* Al3As2Sb in I-4m2, under biaxial strain of +1% in the (001) plane: GGA-PBE (remark: doubtful) mean high-frequency relative permittivity 10.69, zero-frequency electronic refractive index (directional average) 3.270
* Sr2ZrTiO6 in I4/m, +1% [001] uniaxial strain: r2SCAN+D3(BJ)-ATM mean high-frequency relative permittivity 4.848, zero-frequency electronic refractive index (directional average) 2.202, optical anisotropy Δn (ne − no) 0.007
* Mg3ZnSe4 in C2/m: GGA-PBEsol (remark: doubtful) mean high-frequency relative permittivity 7.912, zero-frequency electronic refractive index (directional average) 2.813
* Ga2AlAs3 in I-4m2, +1% [110] uniaxial strain: GGA-PBE (remark: doubtful) mean high-frequency relative permittivity 13.97
* SnC in P6_3mc: GGA-PBE (remark: doubtful) mean high-frequency relative permittivity 10.90
* BAs in F-43m, on the lattice of BP: GGA-PBEsol mean high-frequency relative permittivity 9.374, zero-frequency electronic refractive index (directional average) 3.062, optical anisotropy Δn (ne − no) 0.000; vs measured: unstrained BAs (zincblende, F-43m): refractive index = 3.04 (at 908 nm)
* SnSSe in I2_12_12_1: PBE+D3(BJ) (remark: doubtful) mean high-frequency relative permittivity 7.457, zero-frequency electronic refractive index (directional average) 2.731
* Ga5AlN6 in P3m1: r²SCAN mean high-frequency relative permittivity 5.316, zero-frequency electronic refractive index (directional average) 2.306
* SrTiO3 in P4mm: GGA-PBEsol mean high-frequency relative permittivity 6.260; vs measured: SrTiO3 (Pm-3m): electronic permittivity = 6.1 (refractive index squared)
* InAl2P2As in P3m1, +2.25% shear strain between [1-100] and [11-20]: GGA-PBE (remark: doubtful) mean high-frequency relative permittivity 9.847, zero-frequency electronic refractive index (directional average) 3.138
* 3C-SiC in F-43m, under an applied pressure of 7.5 GPa: GGA-PBE mean high-frequency relative permittivity 6.867, zero-frequency electronic refractive index (directional average) 2.621, optical anisotropy Δn (ne − no) 0.000; vs measured: SiC (3C, F-43m) at ambient pressure: electronic permittivity = 6.52, refractive index = 2.64 (at 620 nm, 293 K); SiC (phase not stated) at ambient pressure: size of the birefringence = 0.043 (single crystal, at 589 nm)
* matlockite PbFCl, -4.5% [001] uniaxial strain: GGA-PBE mean high-frequency relative permittivity 4.618, zero-frequency electronic refractive index (directional average) 2.149, optical anisotropy Δn (ne − no) -0.084; vs measured: unstrained PbFCl (P4/nmm): refractive index = 2.15 (single crystal, at 420 nm)